Simulation summary

| crystal | symmetry | system | functional | mean lattice thermal conductivity in grains of 20 nm at 300 K by the Boltzmann equation in HSE06, with one element's mass changed [W/(m K)] |
|---|---|---|---|---|
| hafnium tantalum oxide Hf2Ta2O9 | P2/m, no. 10 | temperature: 300, grain: 20, mass of: Hf, mass: 118.7 | Boltzmann equation in the hybrid HSE06, with Hf's mass set to 118.7 | 5.63 |